Relaxed structures from a DFT study of an adatom of Ni on free-standing monolayer GeSe (puckered)

They can include metastable forms and reference structures, such as a clean host or a free molecule. Learned potentials proposed many of the starting structures, and made any amorphous part.

A slab (Ge50NiSe50, charge -1, net moment 1 μB), relaxed in rev-vdW-DF2:
101
Lattice="19.7983 0 0 0 21.4263 0 0 0 19" pbc="T T F"
Se 2.065 19.601 7.287
Se 2.021 15.37 7.458
Se 5.977 15.404 7.497
Se 13.85 15.416 7.532
Se 17.796 15.375 7.483
Ge 0.004 17.096 7.48
Se 17.815 19.675 7.486
Se 1.991 11.103 7.562
Se 5.97 11.091 7.556
Se 9.903 11.116 7.562
Se 13.852 11.116 7.588
Se 17.809 11.111 7.579
Ge 0.002 12.872 7.608
Ge 3.989 12.855 7.596
Ge 7.929 12.885 7.636
Ge 15.821 12.881 7.636
Se 9.909 15.405 7.55
Ge 3.966 17.18 7.617
Ge 7.941 17.163 7.638
Se 5.958 19.713 7.643
Ge 3.965 0.01 7.721
Se 1.986 6.844 7.719
Se 5.952 6.819 7.686
Se 9.919 6.785 7.711
Se 13.859 6.822 7.708
Se 17.813 6.851 7.732
Ge 0.003 8.6 7.741
Ge 3.979 8.59 7.72
Ge 7.947 8.579 7.714
Ge 11.869 8.577 7.726
Ge 15.833 8.603 7.742
Ge 11.892 12.912 7.663
Ge 11.891 17.163 7.663
Ge 15.866 17.212 7.709
Se 9.919 19.736 7.673
Se 13.893 19.706 7.711
Ge 11.926 0.038 7.806
Ge 15.896 0.028 7.813
Ge 7.928 0.053 7.778
Se 5.903 2.545 7.804
Se 13.92 2.543 7.838
Se 9.913 2.554 7.766
Ge 7.901 4.294 7.829
Ge 11.922 4.298 7.846
Ge 0.011 4.295 7.94
Ge 3.884 4.279 7.901
Ge 15.938 4.257 7.918
Ge 0.079 21.25 7.955
Se 1.921 2.525 8.067
Se 17.91 2.482 8.078
Ge 1.745 19.345 9.78
Ge 1.999 15.043 9.988
Ge 5.907 15.098 10.011
Ge 17.828 15.051 10.007
Se 0.052 17.394 9.992
Ge 18.288 19.548 10.003
Ge 2.004 10.808 10.092
Ge 5.98 10.795 10.088
Ge 9.913 10.834 10.088
Ge 13.83 10.81 10.115
Ge 17.815 10.814 10.109
Se 0.015 13.271 10.109
Se 3.987 13.272 10.1
Se 7.905 13.273 10.146
Se 15.851 13.296 10.143
Ge 9.913 14.995 10.074
Ge 13.949 15.157 10.063
Se 3.963 17.481 10.142
Ge 5.978 6.528 10.215
Ge 9.898 6.454 10.241
Ge 13.827 6.527 10.233
Se 3.983 9.047 10.219
Se 7.941 9.035 10.209
Se 11.873 9.045 10.222
Se 0.008 9.062 10.241
Se 15.829 9.059 10.242
Se 11.881 13.269 10.164
Se 15.813 17.401 10.216
Se 7.924 17.493 10.166
Se 11.869 17.482 10.194
Ge 5.901 19.238 10.15
Ge 13.927 19.177 10.212
Ge 9.9 19.256 10.168
Se 3.92 0.259 10.275
Se 7.924 0.369 10.303
Se 11.89 0.373 10.327
Ge 5.878 2.04 10.298
Ge 9.909 2.146 10.275
Ge 13.916 2.07 10.34
Se 7.92 4.709 10.329
Se 11.888 4.712 10.347
Ge 2.007 6.576 10.256
Ge 17.814 6.579 10.268
Ni 0.26 21.057 10.256
Se 15.903 0.31 10.368
Se 0.01 4.847 10.412
Se 3.991 4.82 10.384
Se 15.817 4.825 10.4
Ge 2.115 2.281 10.626
Ge 17.647 2.328 10.616
Se 19.759 1.301 11.713

A slab (Ge50NiSe50, charge -2), relaxed in rev-vdW-DF2:
101
Lattice="19.7983 0 0 0 21.4263 0 0 0 19" pbc="T T F"
Se 2.062 19.631 7.285
Se 17.735 19.632 7.29
Se 9.898 11.081 7.425
Se 1.995 15.416 7.411
Se 5.97 15.391 7.435
Se 13.826 15.391 7.435
Se 17.801 15.415 7.411
Ge -0.001 17.17 7.447
Se 1.976 11.124 7.476
Se 5.917 11.111 7.463
Se 13.88 11.111 7.463
Se 17.82 11.124 7.476
Ge -0.001 12.895 7.531
Ge 3.963 12.891 7.54
Ge 15.833 12.891 7.541
Se 9.898 15.37 7.456
Se 1.973 6.827 7.633
Se 5.932 6.814 7.588
Se 9.898 6.813 7.594
Se 13.864 6.814 7.588
Se 17.823 6.827 7.633
Ge -0.001 8.581 7.644
Ge 3.961 8.578 7.627
Ge 7.933 8.593 7.609
Ge 11.863 8.593 7.609
Ge 15.836 8.579 7.627
Ge 7.906 12.879 7.551
Ge 11.89 12.879 7.551
Ge 7.93 17.128 7.576
Ge 11.866 17.128 7.576
Ge 3.952 17.207 7.626
Ge 15.844 17.207 7.626
Se 5.947 19.693 7.621
Se 9.898 19.731 7.604
Se 13.85 19.693 7.621
Ge 3.953 0.006 7.704
Ge 7.901 0.033 7.727
Ge 11.895 0.033 7.727
Ge 15.844 0.006 7.705
Se 5.902 2.55 7.748
Se 9.898 2.554 7.692
Se 13.894 2.551 7.748
Ge 7.887 4.297 7.745
Ge 11.909 4.297 7.745
Ge 0 21.267 7.677
Ge 3.862 4.248 7.835
Ge 15.934 4.248 7.835
Ge -0.001 4.238 7.876
Se 1.911 2.468 8.048
Se 17.885 2.468 8.048
Ge 1.599 19.594 9.805
Ge 18.203 19.595 9.808
Ge 1.972 15.083 9.932
Ge 17.825 15.082 9.932
Se -0.001 17.495 9.942
Ge 1.986 10.814 10.001
Ge 5.966 10.805 9.989
Ge 13.83 10.806 9.989
Ge 17.811 10.814 10.001
Ge 9.898 10.861 9.955
Se 7.917 13.216 10.048
Se 11.879 13.215 10.048
Se -0.001 13.29 10.033
Se 3.938 13.305 10.046
Se 15.859 13.305 10.046
Ge 9.898 14.923 9.981
Ge 5.85 15.145 9.968
Ge 13.947 15.145 9.968
Ni 0.002 21.257 9.998
Ge 5.97 6.544 10.113
Ge 9.898 6.491 10.123
Ge 13.827 6.544 10.113
Se 7.917 9.049 10.1
Se 11.879 9.049 10.1
Se -0.001 9.062 10.142
Se 3.961 9.052 10.123
Se 15.836 9.052 10.123
Se 4.036 17.382 10.133
Se 15.759 17.38 10.134
Se 7.955 17.461 10.103
Se 11.842 17.461 10.103
Ge 5.908 19.16 10.125
Ge 9.898 19.236 10.097
Ge 13.889 19.159 10.125
Se 7.924 0.374 10.247
Se 11.873 0.374 10.247
Ge 5.889 2.062 10.249
Ge 9.898 2.146 10.2
Ge 13.907 2.062 10.249
Se 7.922 4.744 10.239
Se 11.875 4.745 10.239
Ge 1.993 6.568 10.168
Ge 17.803 6.568 10.168
Se 3.954 0.283 10.263
Se 15.842 0.283 10.264
Se -0.001 4.837 10.336
Se 3.986 4.825 10.307
Se 15.81 4.826 10.307
Ge 2.131 2.276 10.602
Ge 17.666 2.277 10.601
Se -0.001 1.274 11.715
